compound  symmetry  case  functional  work function [eV]
N4 Ni1 Sc6  I4/mmm, #139  (110) surface plane, NM calculation  r2SCAN  2.94